{"formula": "orthorhombic Ca4GaSb", "sg": "Pnma, orthorhombic", "xc": "r2SCAN", "Ca–Ga nearest-neighbor distance [angstrom]": 3.03, "Ca–Sb nearest-neighbor distance [angstrom]": 3.11}